We ran DFT (r2SCAN) on the (100) face of tetragonal La16RuBi11Te4 (I4/mmm, no. 139) and found that its adsorption energy of whole N2 in r2SCAN is -0.38 eV. We ran DFT (r2SCAN) on the (311) face of orthorhombic ScRu3Al2 (Cmmm, no. 65) and found that its adsorption energy of whole N2 in r2SCAN is -1.34 eV. When the (101) face of MnP-type zirconium monotelluride is calculated with DFT (r2SCAN), the adsorption energy of whole N2 in r2SCAN is -1.90 eV. We ran DFT (r2SCAN) on the (110) surface of Ba7Cu2Bi (Cmc21) and found that its adsorption energy of whole N2 in r2SCAN is -2.24 eV. We ran DFT (r2SCAN) on the (101) face of orthorhombic LaCuZn (Pnma, no. 62) and found that its adsorption energy of whole N2 in r2SCAN is -0.99 eV. When the (11-20) face of trigonal ZrRu3Al2 (P-3m1, no. 164) is calculated with DFT (r2SCAN), the adsorption energy of whole N2 in r2SCAN is -1.23 eV. We ran DFT (r2SCAN) on the (130) face of orthorhombic BaCe2O4 (Cmcm, no. 63) and found that its adsorption energy of whole N2 in r2SCAN is -0.59 eV. We ran DFT (r2SCAN) on the (11-21) face of hexagonal Mn3N (P6_322, no. 182) and found that its adsorption energy of whole N2 in r2SCAN is -0.73 eV. When the (13-1) face of monoclinic TiTaGeSi3 (C2, no. 5) is calculated with DFT (r2SCAN), the adsorption energy of whole N2 in r2SCAN is -1.00 eV. When the (100) face of tetragonal CaNi8Zn4 (I4/mmm, no. 139) is calculated with DFT (r2SCAN), the adsorption energy of whole N2 in r2SCAN is -0.57 eV. We ran DFT (r2SCAN) on the (210) surface of TaMoB2 (P21/m) and found that its adsorption energy of whole N2 in r2SCAN is -0.77 eV. We ran DFT (r2SCAN) on the (100) face of cubic Sc32RuBi15Sb16 (Pm-3m, no. 221) and found that its adsorption energy of whole N2 in r2SCAN is -2.44 eV. When the (11-20) face of trigonal TiRu3Al2 (P-3m1, no. 164) is calculated with DFT (r2SCAN), the adsorption energy of whole N2 in r2SCAN is -1.61 eV. When the (010) face of orthorhombic Y3Ge2Si (Cmcm, no. 63) is calculated with DFT (r2SCAN), the adsorption energy of whole N2 in r2SCAN is -0.93 eV. We ran DFT (r2SCAN) on the (0001) face of Mn2GaC MAX phase and found that its adsorption energy of whole N2 in r2SCAN is -0.67 eV. When the (001) face of orthorhombic Dy2Ru2Sn (Immm, no. 71) is calculated with DFT (r2SCAN), the adsorption energy of whole N2 in r2SCAN is -0.46 eV.